We ran DD-PBE0 on HSE06 geometries on the Zr_Si-N_O complex in alpha-quartz O2Si (space group P3221, no. 154) (+2 charge state, S = 1/2, symmetry close to C1) and found that its sum of N atomic spin populations is 0.65 electrons, its sum of O atomic spin populations is 0.34 electrons, its sum of Si atomic spin populations is 0.01 electrons and its sum of Zr atomic spin populations is 0.00 electrons.